1. O'3-NaNiO2: DFT-r2SCAN magnetization M 0.25 μB per atom